DFT results

With DFT-PBE, we obtain for InSb5Al2N8 in I-4m2 (on the lattice of InGa5Al2N8) an electronic density of states near the Fermi level (within about 0.4 eV) of 0.273 states/eV per atom.
With DFT-PBE, we obtain for TiHf3Si8 in No. 21 (under biaxial strain of +3% in the (001) plane) an electronic density of states near the Fermi level (within about 0.4 eV) of 0.359 states/eV per atom, an E_strained − E_unstrained of 28.14 meV per atom and an average in-plane stress (σ_xx + σ_yy)/2 (tensile > 0) of 8.957 GPa.